CaSO4 (calcium sulphate) (I4_1/a) / r2SCAN shifted to the HSE06 gap / refractive index at long wavelengths 1.67 / electronic permittivity 2.80 / refractive index at 589 nm 1.69 / birefringence at long wavelengths 0.016 / birefringence at 589 nm 0.016 / Abbe number 83; vs experimental value: CaSO4 (anhydrite, Cmcm): electronic permittivity = 2.5 (polycrystal, at optical frequencies), size of the birefringence = 0.044 (at 589 nm); CaSO4 (phase not stated): refractive index = 1.57 (single crystal, visible region)